First-principles data

amorphous InGaZnO4, O atom (bonded to 1 In and 2 Ga; 3.39 Å from the defect) at interstitial H (charge -1; as a hydroxyl; nearest metals Ga at 2.2 Å, Ga at 2.5 Å, Ga at 2.7 Å, Zn at 2.8 Å and In at 3.0 Å) / LAK on r2SCAN geometries (remark: such values missed their lab check; a learned potential made the glass; metals trap two of the electrons, and in HSE06 such forms are almost never as stable as charge +1; includes a lasting rearrangement of the glass) / NQCC C_Q for ¹⁷O: 4.70 MHz